Calculated properties

compound  system  method  shortest bond from adsorbate C to surface Ir [Å]  shortest bond from adsorbate H to surface Ir [Å]  longest Ir-C bond length within the adsorbate [Å]  longest C-C bond length within the adsorbate [Å]  C-H bond length within the adsorbate [Å]
Ir(CH2CHCH2)3 on the (111) surface of iridium precovered with 5.0 oxygen atoms per nm²  1.61 nm² cell  rev-vdW-DF2  2.15  1.98  2.19  1.48  1.17